Formula  Space group  Case  measured  Functional  Remark  Calculated bandgap [eV]
C8H10N2  P21/c  -  -  evGW@r2SCAN  doubtful: the step to a band edge, which was taken from another method's bands, may not hold here  10.18
K4ThO4  C2/m  -  -  HSE06 hybrid DFT  -  2.55
ScGe2GaTe5  P3m1  -  -  rev-vdW-DF2  -  0.00
Zr4AsSe5  C2/m  -1.2% biaxial strain in the (001) plane  -  HSE06 hybrid DFT  -  0.00
TaHf7N4  P3m1  biaxial ε∥ = +1.6%, (0001) plane  -  HSE06 hybrid DFT  -  0.00
CuMnCl3I  P1  -  -  r2SCANh  -  0.20
MnPtO4  C2/m  -  -  HSE06 hybrid DFT  -  2.18
MgGa2SiAs4  Fmm2  -  -  HSE06 hybrid DFT  -  1.56
Ag2CdGeO3Se  Cm  -  -  HLE17  -  0.67
SnWO5  C2  uniaxial strain ∥ [010]: +2%  -  M06-2X  -  7.05
HfSnO4  Cmmm  -  -  HSE06 hybrid DFT  -  4.17
Y6Cu4AgAu  I4/mmm  -  -  HSE06 hybrid DFT  -  0.00
Mn2Pt10AsP  I4/mmm  FM ordering  -  HSE06 hybrid DFT  -  0.00
InGa2Al3As6  P3m1  uniaxial strain ∥ [11-20]: -0.8%  -  r2SCAN+D3(BJ)  doubtful: the cell may not be fully relaxed  0.99
TiRuPtZn  F-43m  -  -  HSE06 hybrid DFT  -  0.00
Ru3RhNiAl5  P4mm  -  -  DFT (PBEsol)  -  0.00
RhAsS  Pmn21  -  RhAsS (phase not stated): band gap = 1.2 eV  evGW0@r2SCAN  -  1.00
GeSn3S7Se  R3m  using the HfSn3S7Se cell parameters  -  ωB97X  -  5.83
AgH2OCl  Pmma  -  -  HSE06 hybrid DFT  doubtful: it relaxed to a cell whose proportions differ from the given one's by over 8%  3.06
InSbSeTe2  R-3m  R-3m configuration, 0% heteroatomic pairs  -  r2SCAN+D3(BJ)  -  0.00
anti-CdI2-type dititanium oxide  -  uniaxial strain ∥ [1-100]: -2%  -  r2SCAN meta-GGA  -  0.00
Pu2Pt2Ga  P4/mbm  -  -  HSE06 hybrid DFT  not the ground state  0.00
Ba4SSe3  R-3m  -  -  LDA (VWN)  -  1.87
CaPdO3  P63/mmc  -  -  BEEF-vdW  -  1.23